Simulation summary

Calculations on the reaction Hf-O + H2 → Hf-H + H-O of one molecule with one Hf-O bond in HfAl2O5 (amorphous) (at one 2.07 Å bond picked for a low product, with the attacked Hf bonded to 7 O, and the leaving O to 2 Al and 1 Hf at angles of 103° and 104° to the bond) with PBE0-D3(BJ) on r2SCAN+rVV10 geometries (remark: a learned potential made the glass; the attacked bond doesn't fully break) yield a computed gap of the cell at Γ (in the product) of 6.26 eV.